First-principles data

## C1 (CaF2-type) NiSi2 with Al substituted on Si sites at the Σ11 (113)[1-10] symmetric tilt grain boundary, one solute atom per 0.72 nm²
r²SCAN results
remark: not checked against measurements
E_seg,min (from a substitutional site in bulk NiSi2, negative if bound): 0.13 eV

## B substituting for Si at the coincidence interface of Si-terminated NiSi2(111) with Ti-terminated TiN(111), substituting for Si 2.6 Å from the interface plane, one solute atom per 0.88 nm², matched at 7:12 surface cells, rotated by 10.9°, TiN strained by -2.8% and -2.8%
r²SCAN results
remark: not checked against measurements; an idealized interface, with no sites tried inside the TiN
E_seg vs. substitutional solute in bulk NiSi2 (E_seg < 0: segregation favored): 0.22 eV